First-principles data

Zr3Al (Pm-3m) / r2SCAN0 / total magnetic moment per atom 0.0 μ_B/atom
osmium silicide (Os<sub>2</sub>Si<sub>3</sub>) (Pbcn, orthorhombic) / vdW-DF-cx / ΔH<sub>f</sub> -0.4 eV/atom [observed: formation enthalpy = -0.429 eV/atom (298 K)]
nickel boride (Ni<sub>3</sub>B) (Pnma, orthorhombic) / LAK / ΔH<sub>f</sub> -0.1 eV/atom [observed: formation enthalpy = -88.9 kJ/mol (orthorhombic, 298 K)]
cesium gadolinium mercury selenide (CsGdHgSe<sub>3</sub>) (Cmcm, orthorhombic), lattice parameters and atomic positions from r2SCAN+rVV10 / r2SCAN0 / computed band gap 3.2 eV [observed: band gap = 2.54 eV (orthorhombic, single crystal, (010) face)]